Within MACE-MPA-0 (machine-learned potential), Co4RhHf5 (space group P4/mmm, tetragonal) is found to have a Voigt–Reuss–Hill shear modulus of 46.69 GPa, a Hill Young's modulus EH of 126.7 GPa, a C11 of 203.6 GPa, a C12 of 117.1 GPa, a C13 of 122.9 GPa and a C33 of 198.6 GPa. Within EAM (force field), Ni3Pt2Co2 (space group R-3m, rhombohedral) is found to have a Voigt–Reuss–Hill shear modulus of 59.33 GPa, a Hill Young's modulus EH of 160.6 GPa, a C11 of 281.5 GPa, a C12 of 147.7 GPa, a C13 of 125.0 GPa and a C33 of 286.5 GPa. Within PET-OMat-S (machine-learned potential), Y3Li2SrS6 (space group C2/m, monoclinic) is found to have a Voigt–Reuss–Hill shear modulus of 32.83 GPa, a Hill Young's modulus EH of 82.18 GPa, a Voigt-Reuss-Hill Poisson ratio ν_VRH of 0.252, a longitudinal wave velocity of the polycrystalline aggregate of 5.297 km s⁻¹, a speed of sound (shear waves, polycrystal) of 3.052 km s⁻¹ and a Debye temperature ΘD from the average sound velocity of 360.0 K. Within MACE-MPA-0 (machine-learned potential), PtBaTeS6 (space group P312, trigonal) is found to have a Voigt–Reuss–Hill shear modulus of 8.69 GPa, a Hill Young's modulus EH of 24.23 GPa, a C11 of 61.92 GPa, a C12 of 42.37 GPa, a C13 of 28.90 GPa and a C33 of 38.80 GPa. Within MACE-MPA-0 (machine-learned potential), Cu2LiSc2 (space group I4/mmm, tetragonal) is found to have a Voigt–Reuss–Hill shear modulus of 30.67 GPa, a Hill Young's modulus EH of 77.59 GPa, a C11 of 89.62 GPa, a C12 of 46.02 GPa, a C13 of 39.99 GPa and a C33 of 69.68 GPa. GaYBr6 (space group Fm-3m, cubic) was studied in AM05, where its Voigt–Reuss–Hill shear modulus equals 16.86 GPa, its Hill Young's modulus EH equals 43.14 GPa, its C11 equals 76.94 GPa, its C12 equals 10.31 GPa and its C44 equals 10.29 GPa. CaH2S2 (space group P-3m1, trigonal) (in the unit cell of SrH2S2) was studied in r2SCAN+rVV10, where its Voigt–Reuss–Hill shear modulus equals 7.95 GPa, its Hill Young's modulus EH equals 18.70 GPa, its C11 equals 31.92 GPa, its C12 equals 12.20 GPa and its C13 equals 1.18 GPa. Within MACE-MPA-0 (machine-learned potential), Co5VTa4 (space group P4/mmm, tetragonal) is found to have a Voigt–Reuss–Hill shear modulus of 46.71 GPa, a Hill Young's modulus EH of 129.9 GPa, a C11 of 239.6 GPa, a C12 of 163.0 GPa, a C13 of 179.2 GPa and a C33 of 260.1 GPa. Within PET-MAD-S 1.6 (machine-learned potential), InPtTi (space group P6_3/mmc, hexagonal) is found to have a Voigt–Reuss–Hill shear modulus of 34.45 GPa, a Hill Young's modulus EH of 95.77 GPa, a C11 of 229.6 GPa, a C12 of 164.1 GPa, a C13 of 81.72 GPa and a C33 of 212.1 GPa. Within PET-OMAD-S+D3(BJ) (machine-learned potential), ordered GaTe0.5Se0.25S0.25 (space group R3m, rhombohedral) is found to have a Voigt–Reuss–Hill shear modulus of 21.95 GPa, a Hill Young's modulus EH of 54.74 GPa, a C11 of 86.40 GPa, a C12 of 25.37 GPa, a C13 of 17.18 GPa and a C33 of 47.75 GPa. Co8Fe2WTa (space group P-4m2, tetragonal) was studied in MACE-MPA-0 (machine-learned potential), where its Voigt–Reuss–Hill shear modulus equals 105.6 GPa, its Hill Young's modulus EH equals 277.9 GPa, its C11 equals 398.2 GPa, its C12 equals 167.2 GPa, its C13 equals 190.4 GPa and its C33 equals 375.7 GPa. Within MACE-MPA-0 (machine-learned potential), NiRu2Si2 (space group I4mm, tetragonal) is found to have a Voigt–Reuss–Hill shear modulus of 97.50 GPa, a Hill Young's modulus EH of 258.9 GPa, a C11 of 387.5 GPa, a C12 of 183.6 GPa, a C13 of 185.3 GPa and a C33 of 371.5 GPa. Within r²SCAN, ordered Ge0.6Sn0.4Se0.4Te0.6 (space group C2/m, monoclinic) is found to have a Voigt–Reuss–Hill shear modulus of 32.44 GPa, a Hill Young's modulus EH of 77.53 GPa, a Voigt-Reuss-Hill Poisson ratio ν_VRH of 0.195, a longitudinal wave velocity of the polycrystalline aggregate of 3.753 km s⁻¹, a speed of sound (shear waves, polycrystal) of 2.310 km s⁻¹ and a Debye temperature ΘD from the average sound velocity of 252.3 K. Within r2SCAN+D3(BJ), C6H18B3Cl6N3Ge3 (space group R3c, rhombohedral) is found to have a Voigt–Reuss–Hill shear modulus of 5.51 GPa, a Hill Young's modulus EH of 14.08 GPa, a C11 of 22.15 GPa, a C12 of 8.34 GPa and a C13 of 5.67 GPa. TiSiP (space group P4/nmm) was studied in SevenNet-l3i5 (machine-learned potential), where its Voigt–Reuss–Hill shear modulus equals 54.78 GPa, its Hill Young's modulus EH equals 146.8 GPa, its C11 equals 205.9 GPa, its C12 equals 153.9 GPa, its C13 equals 105.4 GPa and its C33 equals 235.2 GPa. ordered Ba0.5Ca0.5O (space group P4/mmm, tetragonal) was studied in PBEsol, where its Voigt–Reuss–Hill shear modulus equals 48.68 GPa, its Hill Young's modulus EH equals 123.6 GPa, its C11 equals 150.8 GPa, its C12 equals 63.05 GPa and its C13 equals 53.11 GPa. BaMn2PBi (space group I4mm, tetragonal) was studied in MACE-MPA-0 (machine-learned potential) (remark: not the ground state), where its Voigt–Reuss–Hill shear modulus equals 30.34 GPa, its Hill Young's modulus EH equals 76.50 GPa, its C11 equals 72.95 GPa, its C12 equals 30.45 GPa, its C13 equals 47.58 GPa and its C33 equals 99.13 GPa. Within MACE-MPA-0 (machine-learned potential), SnCdCu2SeTe3 (space group P1, triclinic) is found to have a Voigt–Reuss–Hill shear modulus of 15.40 GPa, a Hill Young's modulus EH of 41.21 GPa, a highest Gamma-point phonon wavenumber of the calculated cell of 183.6 cm^-1, a ΔE relative to the Cm configuration of 2.661 meV/atom, a Voigt-Reuss-Hill Poisson ratio ν_VRH of 0.338 and a longitudinal wave velocity of the polycrystalline aggregate of 3.314 km s⁻¹. Within MACE-MPA-0 (machine-learned potential), BiSc4Se3 (space group Pmmm, orthorhombic) is found to have a Voigt–Reuss–Hill shear modulus of 35.90 GPa, a Hill Young's modulus EH of 91.28 GPa, a Voigt-Reuss-Hill Poisson ratio ν_VRH of 0.272, a longitudinal wave velocity of the polycrystalline aggregate of 4.432 km s⁻¹, a speed of sound (shear waves, polycrystal) of 2.482 km s⁻¹ and a Debye temperature ΘD from the average sound velocity of 292.3 K. Al2Ni2PdCu (space group Amm2, orthorhombic) was studied in MACE-MPA-0 (machine-learned potential), where its Voigt–Reuss–Hill shear modulus equals 60.34 GPa, its Hill Young's modulus EH equals 159.4 GPa, its Voigt-Reuss-Hill Poisson ratio ν_VRH equals 0.321, its longitudinal wave velocity of the polycrystalline aggregate equals 5.552 km s⁻¹, its speed of sound (shear waves, polycrystal) equals 2.852 km s⁻¹ and its Debye temperature ΘD from the average sound velocity equals 407.2 K. Within PBEsol, CdLaPO (space group R-3m, rhombohedral) is found to have a Voigt–Reuss–Hill shear modulus of 47.87 GPa, a Hill Young's modulus EH of 121.8 GPa, a C11 of 155.6 GPa, a C12 of 62.92 GPa and a C13 of 54.58 GPa. Within MACE-MPA-0 (machine-learned potential), CuPt8 (space group I4/mmm, tetragonal) is found to have a Voigt–Reuss–Hill shear modulus of 62.99 GPa, a Hill Young's modulus EH of 173.9 GPa, a C11 of 339.9 GPa, a C12 of 175.6 GPa, a C13 of 213.4 GPa and a C33 of 290.8 GPa. PtVHf2 (space group P4/mmm, tetragonal) was studied in PET-OMAD-S (machine-learned potential), where its Voigt–Reuss–Hill shear modulus equals 59.78 GPa, its Hill Young's modulus EH equals 158.8 GPa, its C11 equals 205.0 GPa, its C12 equals 143.0 GPa, its C13 equals 118.1 GPa and its C33 equals 222.2 GPa. Within PET-OMAD-S (machine-learned potential), In3AlP3Sb (space group Pm) is found to have a Voigt–Reuss–Hill shear modulus of 26.66 GPa, a Hill Young's modulus EH of 69.59 GPa, a Voigt-Reuss-Hill Poisson ratio ν_VRH of 0.305, a theoretical Vickers hardness (Hv, empirical model) of 4.025 GPa, a longitudinal wave velocity of the polycrystalline aggregate of 4.519 km s⁻¹ and a speed of sound (shear waves, polycrystal) of 2.392 km s⁻¹. Within PET-MAD-S 1.6+D3(BJ) (machine-learned potential), ZrAg2Cs2Se4 (space group P1, triclinic) is found to have a Voigt–Reuss–Hill shear modulus of 9.57 GPa, a Hill Young's modulus EH of 24.62 GPa, a highest Gamma-point phonon wavenumber of the calculated cell of 301.8 cm^-1, a ΔE relative to the C222 ordered structure (100% unlike pairs) of 110.0 meV/atom, a Voigt-Reuss-Hill Poisson ratio ν_VRH of 0.286 and a longitudinal wave velocity of the polycrystalline aggregate of 2.471 km s⁻¹. Within SevenNet-0 (machine-learned potential), WYbMg2O6 (space group R3, rhombohedral) is found to have a Voigt–Reuss–Hill shear modulus of 60.54 GPa, a Hill Young's modulus EH of 157.9 GPa, a C11 of 242.3 GPa, a C12 of 112.7 GPa, a C13 of 85.66 GPa and a C33 of 180.0 GPa. In2Ir (space group Fm-3m, cubic) (in the unit cell of IrPb2) was studied in MACE-MPA-0 (machine-learned potential), where its Voigt–Reuss–Hill shear modulus equals 15.10 GPa, its Hill Young's modulus EH equals 39.94 GPa, its C11 equals 58.22 GPa, its C12 equals 27.13 GPa, its C44 equals 14.81 GPa and its Voigt-Reuss-Hill Poisson ratio ν_VRH equals 0.323. Within PBEsol, SnY2ZnN4 (space group I-42m, tetragonal) is found to have a Voigt–Reuss–Hill shear modulus of 31.00 GPa, a Hill Young's modulus EH of 85.76 GPa, a C11 of 149.3 GPa, a C12 of 114.0 GPa and a C13 of 108.4 GPa. Within MEAM (force field), Mn3Fe7 (space group P3m1, trigonal) is found to have a Voigt–Reuss–Hill shear modulus of 41.93 GPa, a Hill Young's modulus EH of 115.8 GPa, a C11 of 222.7 GPa, a C12 of 142.9 GPa, a C13 of 117.1 GPa and a C33 of 254.7 GPa. Within PET-OMat-S (machine-learned potential), Fe3Pt12Al (space group P4/mmm) (remark: not the ground state) is found to have a Voigt–Reuss–Hill shear modulus of 76.72 GPa, a Hill Young's modulus EH of 204.9 GPa, a C11 of 277.6 GPa, a C12 of 170.9 GPa, a C13 of 172.3 GPa and a C33 of 277.8 GPa. Within MACE-MPA-0 (machine-learned potential), MgNi7 (space group Fm-3m, cubic) is found to have a Voigt–Reuss–Hill shear modulus of 71.80 GPa, a Hill Young's modulus EH of 187.5 GPa, a C11 of 210.3 GPa, a C12 of 136.2 GPa, a C44 of 111.6 GPa and a Voigt-Reuss-Hill Poisson ratio ν_VRH of 0.306. Within PBEsol, rocksalt NaH is found to have a Voigt–Reuss–Hill shear modulus of 20.44 GPa, a Hill Young's modulus EH of 47.81 GPa, a C11 of 47.80 GPa, a C12 of 12.30 GPa and a C44 of 22.45 GPa.